Calculated properties

| formula | case | method | remark | Bader charge of the reacting Hf atom at the transition state [e] | Bader charge of the reacting O atom at the transition state [e] |
|---|---|---|---|---|---|
| bare monoclinic HfO2(001) | etch step Cl2(g) → Cl (on 1 Hf and 1 O) + Cl (on 2 Hf) (Cl2 breaking its Cl-Cl bond), 1.06 nm² cell | r²SCAN+rVV10 | the saddle covers only a later part of the step; the saddle may be that of another motion; the surface is metastable, as it has a lower form | 2.65 | -0.93 |